DFT results

Calculations on LiZrPd [No. 129] with a learned potential, on a structure that the potential relaxed and DFT didn't yield a mean atomic volume of the structure optimised with a machine-learned potential and not with DFT of 17.08 Å³ per atom, a MLFF formation energy E_form of the MLFF-optimised structure without DFT re-optimisation of -0.460 eV per atom and a MLIP energy above competing phases (MLIP-relaxed structure, no DFT relaxation) of -4 meV per atom.

With r²SCAN+rVV10, we obtain for MoCd7As15Se [P1] a calculated electronic band gap of 0.00 eV.

Calculations on the (110) surface of CoIr2 [Immm] with r²SCAN yield an E_vac − EF of 5.32 eV.

With HSEsol, we obtain for BaSrAlTaO6 [No. 216] a net magnetic moment μ of 0.00 Bohr magnetons per atom.